crystal & functional & remark & breaking Al-C bond distance at the TS [Å] & absolute value of the transition-state imaginary frequency, frozen slab [cm⁻¹] & q$_{Bader}$(ads) at the TS [e] & ZPE difference between transition state and initial state [eV] \\
\hline
reaction Al(CH$_3$)$_2$Cl$_2$* → Al(CH$_3$)Cl$_2$* + CH$_3$* on Al/Cu-terminated θ-CuAl$_2$(101) & rev-vdW-DF2 & DFT didn't follow the whole path & 2.11 & 217 & -0.76 & -0.01 \\